Calculated properties

Compound, Space group, Functional, Result
Cl4KPdRb, "Pmmm, no. 47", r2SCAN+rVV10, shortest Pd–Cl distance 2.32 angstrom; shortest K–Cl distance 3.20 angstrom; shortest Rb–Cl distance 3.30 angstrom
In3Mg2Sn3, "Pmmm, no. 47", DFT (r2SCAN), formation enthalpy 0.0 eV per atom
AuCu2Sc4Zn, "R-3m, no. 166", DFT (r2SCAN), occupation n_3d per Zn atom 9.9; centre of gravity of the occupied Zn 3d states with respect to the Fermi energy -7.29 eV
Hf6ZnBi2, P-62m, DFT (r2SCAN), absolute value of eQV_zz/h at the bismuth nucleus 62.4 MHz; highest ν_NQR(Bi) 10.4 MHz